Simulation summary

Formula & System & Theory & Remark & Result \\
\hline
otherwise adsorbate-free InN(10-10) surface & reaction Al(CH3)2* + H* → AlCH3* + CH4(g) (elimination from an adsorbed fragment; the group's CH3 leaves with the other site's H) at two bonded surface atoms (In-H and N-Al(CH3)2), 1.61 nm² cell & transition-state theory on rev-vdW-DF2//r2SCAN+rVV10 & not checked against measurements; the surface rearranged as it relaxed & log10 of the rate constant of crossing the barrier in s⁻¹ (from the start of the path, 400 °C) 3.9; log10 of the rate constant of crossing the barrier in s⁻¹ (from the start of the path, 550 °C) 5.7; log10 of the rate constant of crossing the barrier in s⁻¹ (from the start of the path, 700 °C) 6.9 \\
amorphous Si$_{2}$N$_{2}$O with NH$_{2}$, OH and NH surface densities of 1.7, 3.4 and 3.4 nm⁻², respectively & etch step (*N)(*O)2Si(NH2) + HCl(g) → (*O)2SiCl(NH2) + *NH (HCl breaking the Si-N back bond), at the Si that starts bonded to O at 1.63, O at 1.64, N at 1.71 and N at 1.72 Å, whose 1.72 Å bond breaks, 1.18 nm² cell & transition-state theory on r2SCAN+rVV10 & this method missed its lab check on barriers; a proton is already shared or passed in the adsorbed state; its edge-sharing tetrahedra may be unusually reactive; one patch of a glass that a learned potential made; one site of one small amorphous model; the surface is metastable, as it has a lower form & log10 of the rate constant of crossing the barrier in s⁻¹ (from the adsorbed state, 25 °C) -8.5; log10 of the rate constant of crossing the barrier in s⁻¹ (from the adsorbed state, 250 °C) 0.7; log10 of the rate constant of crossing the barrier in s⁻¹ (from the adsorbed state, 600 °C) 5.7 \\
amorphous SiO$_{2}$ surface bearing 1.4 free OH groups per square nanometer & etch step (*O)2Si(OH)2 + H2O(g) + H2O(g) → (*O)Si(OH)3 + *OH + H2O(g) (H2O breaking the Si-O back bond, with a second H2O as the proton's relay; once the site has reacted with 1 H2O), at the Si that starts bonded to O at 1.61, O at 1.63, O at 1.63 and O at 1.64 Å, whose 1.61 Å bond breaks, 1.45 nm² cell & transition-state theory on rev-vdW-DF2//r2SCAN+rVV10 & r2SCAN+rVV10 missed its lab check on barriers; a higher saddle may lie on the way; one patch of a glass that a learned potential made; one site of one small amorphous model; the barrier may be largely the molecule's release from another site; the saddle may be that of another motion; the surface is metastable, as it has a lower form & log10 of the rate constant of crossing the barrier in s⁻¹ (from the adsorbed state, 25 °C) -26.4; log10 of the rate constant of crossing the barrier in s⁻¹ (from the adsorbed state, 250 °C) -9.3; log10 of the rate constant of crossing the barrier in s⁻¹ (from the adsorbed state, 600 °C) -0.2 \\
otherwise hydrogen-covered diamond (111) surface & reaction SiH3* → SiH2* + H* (decomposition of an adsorbed fragment; the group's H moves to a surface C atom that is two bonds from its site) at two neighbouring top atoms (C-SiH3 and bare C), 0.88 nm² cell & transition-state theory on HSE06-D3(BJ)//r2SCAN+rVV10 with a CCSD(T) cluster correction & r2SCAN+rVV10 missed its lab check on barriers & log10 of the rate constant of crossing the barrier in s⁻¹ (700 °C) 9.8; log10 of the rate constant of crossing the barrier in s⁻¹ (900 °C) 10.3; log10 of the rate constant of crossing the barrier in s⁻¹ (1100 °C) 10.7 \\
5-fold site on the GaF$_{3}$(01-12) surface & ligand transfer F* + B(CH3)3 → CH3* + BF(CH3)2, which hands CH3 to a top Ga atom (originally bonded to 5 F), 2.01 nm² cell & transition-state theory on rev-vdW-DF2//r2SCAN+rVV10 & r2SCAN+rVV10 missed its lab check on barriers; a lower path may exist; the products lie above the transition state & log10 of the rate constant of crossing the barrier in s⁻¹ (from the adsorbed state, 150 °C) 10.1; log10 of the rate constant of crossing the barrier in s⁻¹ (from the adsorbed state, 250 °C) 10.6; log10 of the rate constant of crossing the barrier in s⁻¹ (from the adsorbed state, 350 °C) 10.9 \\
Ge(111)-2×2 with adatoms, otherwise clean & reaction CH3* + H* → CH4(g) (recombinative desorption) at an adatom and the nearest rest atom (Ge-CH3 and Sn-H), 1.66 nm² cell & transition-state theory on HSE06-D3(BJ)//r2SCAN+rVV10 & r2SCAN+rVV10 missed its lab check on barriers & log10 of the rate constant of crossing the barrier in s⁻¹ (300 °C) -6.6; log10 of the rate constant of crossing the barrier in s⁻¹ (400 °C) -3.6; log10 of the rate constant of crossing the barrier in s⁻¹ (500 °C) -1.5 \\
otherwise clean GaAs(001)-β2(2×4) & reaction C(CH3)3* → H* + CH2C(CH3)2(g) (β-hydride elimination; the group's β H atom goes to the Ga atom that bore the alkyl) at a threefold atom at the trench's edge and the dimer atom that it bears (Ga-C(CH3)3 and bare As), 2.55 nm² cell & transition-state theory on r2SCAN+rVV10 & not checked against measurements & log10 of the rate constant of crossing the barrier in s⁻¹ (400 °C) 4.8; log10 of the rate constant of crossing the barrier in s⁻¹ (550 °C) 6.6; log10 of the rate constant of crossing the barrier in s⁻¹ (700 °C) 7.8 \\
clean MgO(100) slab & ligand transfer O* + POCl3 → O-POCl2* + Cl*, which hands Cl to a top Mg atom (originally bonded to 5 O), 1.41 nm² cell & transition-state theory on HSE06-D3(BJ)//r2SCAN+rVV10 & not checked against measurements; a lower path may exist & log10 of the rate constant of crossing the barrier in s⁻¹ (from the start of the path, 150 °C) 8.7; log10 of the rate constant of crossing the barrier in s⁻¹ (from the start of the path, 250 °C) 9.4; log10 of the rate constant of crossing the barrier in s⁻¹ (from the start of the path, 350 °C) 9.8 \\
La$_{2}$O$_{3}$ (0001) (hexagonal, hydroxylated, 10.0 OH/nm²) & reaction O-H* + O-Ta(NMe2)4* → (O)2Ta(NMe2)3* + HNMe2 (later ligand exchange; following O-H* + Ta(NMe2)5 → O-Ta(NMe2)4* + HNMe2; the grafted Ta is bonded to one O of the surface), 1.20 nm² cell & transition-state theory on HSE06-D3(BJ)//r2SCAN+rVV10 & r2SCAN+rVV10 missed its lab check on barriers; the products lie above the transition state & log10 of the rate constant of crossing the barrier in s⁻¹ (100 °C) 8.1; log10 of the rate constant of crossing the barrier in s⁻¹ (200 °C) 9.0; log10 of the rate constant of crossing the barrier in s⁻¹ (300 °C) 9.6; log10 of the rate constant of crossing the barrier in s⁻¹ (400 °C) 10.1 \\
bare zinc-blende ZnS(110) & etch step *SH + *SH → *S + H2S(g) (H2S forming from SH and a neighbouring SH; once the site has reacted with 2 HBr), 1.22 nm² cell & transition-state theory on HSE06-D3(BJ)//r2SCAN+rVV10 & not checked against measurements; the initial surface may have a lower form & log10 of the rate constant of crossing the barrier in s⁻¹ (25 °C) -6.7; log10 of the rate constant of crossing the barrier in s⁻¹ (250 °C) 1.9; log10 of the rate constant of crossing the barrier in s⁻¹ (600 °C) 6.4 \\
β-Si3N4(0001) with 6.0 NH2 and 6.0 NH per nm² & reaction N-H* + Mn(iPr-amd)2 → N-Mn(iPr-amd)* + HiPr-amd (first ligand exchange; iPr-amd = N,N'-diisopropylacetamidinato), 1.50 nm² cell & transition-state theory on HSE06-D3(BJ)//r2SCAN+rVV10 & r2SCAN+rVV10 missed its lab check on barriers; a higher saddle may lie on the way; the products lie above the transition state & log10 of the rate constant of crossing the barrier in s⁻¹ (from the adsorbed state, 100 °C) 7.4; log10 of the rate constant of crossing the barrier in s⁻¹ (from the adsorbed state, 200 °C) 8.5; log10 of the rate constant of crossing the barrier in s⁻¹ (from the adsorbed state, 300 °C) 9.3; log10 of the rate constant of crossing the barrier in s⁻¹ (from the adsorbed state, 400 °C) 9.8 \\
hydroxylated m-HfO$_{2}$(001) slab carrying 7.6 bridging OH groups per square nanometre & reaction O-H* + O-Mg(C5H5)* → (O)2Mg* + CpH (later ligand exchange; following O-H* + MgCp2 → O-Mg(C5H5)* + CpH; the grafted Mg is bonded to two O and one OH of the surface), 1.06 nm² cell & transition-state theory on r2SCAN+rVV10 & this method missed its lab check on barriers; the products lie above the transition state & log10 of the rate constant of crossing the barrier in s⁻¹ (100 °C) -4.7; log10 of the rate constant of crossing the barrier in s⁻¹ (200 °C) -1.1; log10 of the rate constant of crossing the barrier in s⁻¹ (300 °C) 1.3; log10 of the rate constant of crossing the barrier in s⁻¹ (400 °C) 3.0 \\
otherwise clean Si(001)-2×1 under −1.5% in-plane strain & reaction SiH2Cl* → SiH2* + Cl* (decomposition of an adsorbed fragment; the group's Cl moves to a surface Si atom that is three or more bonds from its site, and its Si atom bonds to a surface Si atom that is two bonds from its site) at the two atoms of one dimer (Si-SiH2Cl and Si-Cl), 2.29 nm² cell & transition-state theory on rev-vdW-DF2//r2SCAN+rVV10 & r2SCAN+rVV10 missed its lab check on barriers; a state with two lone dangling bonds may have a lower, spin-polarized form; the reference surface relaxed to a lower form & log10 of the rate constant of crossing the barrier in s⁻¹ (400 °C) 8.6; log10 of the rate constant of crossing the barrier in s⁻¹ (600 °C) 9.3 \\
pristine wurtzite ZnO(10-10) & reaction AlMe2* → AlMe* + Me* (further dissociation; following AlMe3 → AlMe2* + Me*; the grafted Al is bonded to two O and one Zn of the surface), 1.34 nm² cell & transition-state theory on rev-vdW-DF2//r2SCAN+rVV10 & not checked against measurements & log10 of the rate constant of crossing the barrier in s⁻¹ (100 °C) 9.2; log10 of the rate constant of crossing the barrier in s⁻¹ (200 °C) 10.2; log10 of the rate constant of crossing the barrier in s⁻¹ (300 °C) 10.9; log10 of the rate constant of crossing the barrier in s⁻¹ (400 °C) 11.4 \\
Si$_{0.5}$Ge$_{0.5}$(100), with OH on each dimer's Si and H on its Ge, on alternate sides of the row & reaction O-H* + ZnEt2 → O-ZnEt* + C2H6 (first ligand exchange), 1.22 nm² cell & transition-state theory on ωB97M-V//r2SCAN+rVV10 with a CCSD(T) cluster correction & r2SCAN+rVV10 missed its lab check on barriers; one random arrangement of the alloy & log10 of the rate constant of crossing the barrier in s⁻¹ (from the adsorbed state, 300 °C) 5.3; log10 of the rate constant of crossing the barrier in s⁻¹ (from the adsorbed state, 400 °C) 6.4 \\
H-terminated GaP(001)-(2×2) & reaction Mg(C5H5)2(g) + H* → MgC5H5* + C5H6(g) (exchange with a surface group; the molecule's C atom bonds to the surface group's H atom, and the rest of the molecule stays on the surface) at a surface P atom, one H on each dimer, 1.18 nm² cell & transition-state theory on rev-vdW-DF2//r2SCAN+rVV10 & not checked against measurements; the products lie above the transition state & log10 of the rate constant of crossing the barrier in s⁻¹ (from the adsorbed state, 400 °C) 8.7; log10 of the rate constant of crossing the barrier in s⁻¹ (from the adsorbed state, 550 °C) 9.5; log10 of the rate constant of crossing the barrier in s⁻¹ (from the adsorbed state, 700 °C) 10.0 \\
hydroxylated α-Al2O3(0001), with 5.1 terminal OH and 5.1 bridging OH per nm² & reaction O-H* + ZrCl4 → O-ZrCl3* + HCl (first ligand exchange), 1.37 nm² cell & transition-state theory on rev-vdW-DF2//r2SCAN+rVV10 & r2SCAN+rVV10 missed its lab check on barriers; other bonds change too; the products lie above the transition state & log10 of the rate constant of crossing the barrier in s⁻¹ (from the adsorbed state, 100 °C) -2.6; log10 of the rate constant of crossing the barrier in s⁻¹ (from the adsorbed state, 200 °C) 0.5; log10 of the rate constant of crossing the barrier in s⁻¹ (from the adsorbed state, 300 °C) 2.4; log10 of the rate constant of crossing the barrier in s⁻¹ (from the adsorbed state, 400 °C) 3.8 \\
Ge(111), with one H on each top Ge atom & etch step (*Ge)GeBr3 → *GeBr + GeBr2(g) (GeBr2 leaving), 1.25 nm² cell & transition-state theory on HSE06-D3(BJ)//r2SCAN+rVV10 with a ωB97M-V cluster correction & r2SCAN+rVV10 missed its lab check on barriers & log10 of the rate constant of crossing the barrier in s⁻¹ (25 °C) -6.7; log10 of the rate constant of crossing the barrier in s⁻¹ (250 °C) 1.7; log10 of the rate constant of crossing the barrier in s⁻¹ (600 °C) 6.1 \\
bixbyite-structure In$_{2}$O$_{3}$(111) surface hydroxylated with 3.4 bridge-bonded OH per nm² & reaction O-H* + O-ZnEt* → (O)2Zn* + C2H6 (later ligand exchange; following O-H* + ZnEt2 → O-ZnEt* + C2H6; the grafted Zn is bonded to one O and one OH of the surface), 1.78 nm² cell & transition-state theory on r2SCAN+rVV10 & this method missed its lab check on barriers; may be largely strain & log10 of the rate constant of crossing the barrier in s⁻¹ (100 °C) -7.1; log10 of the rate constant of crossing the barrier in s⁻¹ (200 °C) -3.0; log10 of the rate constant of crossing the barrier in s⁻¹ (300 °C) -0.3; log10 of the rate constant of crossing the barrier in s⁻¹ (400 °C) 1.6 \\
pristine monoclinic ZrO$_{2}$(-111) & etch step *OH + *OH → *O + H2O(g) (H2O forming from OH and a neighbouring OH; once the site has reacted with 2 HCl), 1.33 nm² cell & transition-state theory on HSE06-D3(BJ)//r2SCAN+rVV10 & not checked against measurements; the initial surface may have a lower form; the products lie above the transition state & log10 of the rate constant of crossing the barrier in s⁻¹ (25 °C) -13.2; log10 of the rate constant of crossing the barrier in s⁻¹ (250 °C) -1.8; log10 of the rate constant of crossing the barrier in s⁻¹ (600 °C) 4.2 \\
Nb(110) + 3.3 Cl nm⁻² (terrace) & etch step *NbCl3 + *Cl → NbCl4(g) (the Nb is an adatom, and takes Cl from the terrace), 1.23 nm² cell & transition-state theory on RPBE//r2SCAN+rVV10 & not checked against measurements; a higher saddle may lie on the way; the products lie above the transition state; the saddle may be that of another motion & log10 of the rate constant of crossing the barrier in s⁻¹ (25 °C) 7.3; log10 of the rate constant of crossing the barrier in s⁻¹ (250 °C) 9.7; log10 of the rate constant of crossing the barrier in s⁻¹ (600 °C) 11.0 \\
β-ZrF4(100) with one added ZrF4 unit & ligand transfer F* + NbCl5 → Cl* + NbFCl4, which hands Cl to the added Zr atom (originally bonded to 6 F), 1.54 nm² cell & transition-state theory on r2SCAN+rVV10 & this method missed its lab check on barriers; a higher saddle may lie on the way; a lower path may exist; the products lie above the transition state & log10 of the rate constant of crossing the barrier in s⁻¹ (from the adsorbed state, 150 °C) 7.7; log10 of the rate constant of crossing the barrier in s⁻¹ (from the adsorbed state, 250 °C) 8.7; log10 of the rate constant of crossing the barrier in s⁻¹ (from the adsorbed state, 350 °C) 9.3 \\
bilayer-stepped 4H-SiC(000-1), otherwise H-saturated & reaction SiH2Cl* + H* → SiH2* + HCl(g) (elimination from an adsorbed fragment; the group's Cl leaves with the other site's H, and its Si atom bonds to that site) at an atom of a step's edge and a top atom bonded to it (Si-SiH2Cl and C-H), 2.62 nm² cell & transition-state theory on r2SCAN+rVV10 & not checked against measurements; the products lie above the transition state & log10 of the rate constant of crossing the barrier in s⁻¹ (1100 °C) 2.6; log10 of the rate constant of crossing the barrier in s⁻¹ (1350 °C) 4.2; log10 of the rate constant of crossing the barrier in s⁻¹ (1600 °C) 5.4 \\
Ir(111) + 8.8 O nm⁻² (terrace) & etch step *IrO2 + *O → IrO3(g) (the Ir is an adatom, and takes O from the terrace), 1.02 nm² cell & transition-state theory on rev-vdW-DF2//r2SCAN+rVV10 & not checked against measurements; a higher saddle may lie on the way; its electronic state is in doubt; the products lie above the transition state & log10 of the rate constant of crossing the barrier in s⁻¹ (25 °C) 1.7; log10 of the rate constant of crossing the barrier in s⁻¹ (250 °C) 6.5; log10 of the rate constant of crossing the barrier in s⁻¹ (600 °C) 9.1 \\
hydroxylated anatase TiO2(001), with 4.7 terminal OH per nm² & reaction OH* + N2H4 → NHNH2* + H2O (surface group's replacement), 1.28 nm² cell & transition-state theory on ωB97M-V//r2SCAN+rVV10 & not checked against measurements; a barrierless path may exist; the products lie above the transition state & log10 of the rate constant of crossing the barrier in s⁻¹ (from the adsorbed state, 300 °C) 6.5; log10 of the rate constant of crossing the barrier in s⁻¹ (from the adsorbed state, 400 °C) 7.5 \\
CdF2(111) & ligand transfer F* + TiCl4 → Cl* + TiFCl3, which hands Cl to a top Cd atom (originally bonded to 7 F), 1.50 nm² cell & transition-state theory on HSE06-D3(BJ)//r2SCAN+rVV10 & r2SCAN+rVV10 missed its lab check on barriers; a higher saddle may lie on the way; the products lie above the transition state & log10 of the rate constant of crossing the barrier in s⁻¹ (from the adsorbed state, 150 °C) 5.5; log10 of the rate constant of crossing the barrier in s⁻¹ (from the adsorbed state, 250 °C) 7.0; log10 of the rate constant of crossing the barrier in s⁻¹ (from the adsorbed state, 350 °C) 8.0 \\
ZnF2(110) & ligand transfer F* + HCOOH → HCOO* + HF, which hands HCOO to a top Zn atom (originally bonded to 5 F), 1.65 nm² cell & transition-state theory on HSE06-D3(BJ)//r2SCAN+rVV10 & r2SCAN+rVV10 missed its lab check on barriers; the products lie above the transition state & log10 of the rate constant of crossing the barrier in s⁻¹ (from the adsorbed state, 150 °C) 1.2; log10 of the rate constant of crossing the barrier in s⁻¹ (from the adsorbed state, 250 °C) 3.2; log10 of the rate constant of crossing the barrier in s⁻¹ (from the adsorbed state, 350 °C) 4.6 \\
bare InP(110) & reaction H2S → SH* + H* (dissociative adsorption), 1.47 nm² cell & transition-state theory on r2SCAN+rVV10 & this method missed its lab check on barriers & log10 of the rate constant of crossing the barrier in s⁻¹ (from the adsorbed state, 400 °C) 7.1 \\
H-precovered AlN(0001), reaction site excepted & reaction OH* + H* → H2O(g) (recombinative desorption) at two neighbouring top atoms (Al-OH and Al-H), H on three top atoms in four, 1.00 nm² cell & transition-state theory on ωB97M-V//r2SCAN+rVV10 & r2SCAN+rVV10 missed its lab check on barriers; a higher saddle may lie on the way; the products lie above the transition state & log10 of the rate constant of crossing the barrier in s⁻¹ (1100 °C) 3.7; log10 of the rate constant of crossing the barrier in s⁻¹ (1350 °C) 5.1; log10 of the rate constant of crossing the barrier in s⁻¹ (1600 °C) 6.1 \\
θ-TaN(0001) with 1 ML NH on the bulk-continuation N sites & reaction N-H* + InMe3 → N-InMe2* + CH4 (first ligand exchange), 0.89 nm² cell & transition-state theory on rev-vdW-DF2//r2SCAN+rVV10 & r2SCAN+rVV10 missed its lab check on barriers; a structure isn't fully relaxed; its electronic state is in doubt & log10 of the rate constant of crossing the barrier in s⁻¹ (from the adsorbed state, 100 °C) 1.6; log10 of the rate constant of crossing the barrier in s⁻¹ (from the adsorbed state, 200 °C) 3.9; log10 of the rate constant of crossing the barrier in s⁻¹ (from the adsorbed state, 300 °C) 5.5; log10 of the rate constant of crossing the barrier in s⁻¹ (from the adsorbed state, 400 °C) 6.6 \\
unpassivated InAs(110) surface & reaction MeOH → OMe* + H* (dissociative adsorption), 1.57 nm² cell & transition-state theory on HSE06-D3(BJ)//r2SCAN+rVV10 & r2SCAN+rVV10 missed its lab check on barriers & log10 of the rate constant of crossing the barrier in s⁻¹ (from the adsorbed state, 400 °C) 1.1 \\
bare (001) surface of monoclinic WO$_{3}$ & reaction N2H4 → NHNH2* + H* (dissociative adsorption), 1.08 nm² cell & transition-state theory on r2SCAN+rVV10 & this method missed its lab check on barriers; charge probably enters the slab's conduction band, so it's sensitive to the k-mesh and method & log10 of the rate constant of crossing the barrier in s⁻¹ (from the adsorbed state, 100 °C) 0.5; log10 of the rate constant of crossing the barrier in s⁻¹ (from the adsorbed state, 200 °C) 3.1; log10 of the rate constant of crossing the barrier in s⁻¹ (from the adsorbed state, 300 °C) 4.8; log10 of the rate constant of crossing the barrier in s⁻¹ (from the adsorbed state, 400 °C) 6.0 \\